Computed values

compound & space group & system & method & result \\
\hline
1T-PtSe2 & - & sheet, 2 layers & optB88-vdW & E_vac − E_CBM 4.9 eV \\
ZrTiPt2Si4 (zirconium titanium platinum silicide) & #6 & - & GGA-PBEsol & DOS near EF (about ±0.4 eV) 0.473 states/eV per atom \\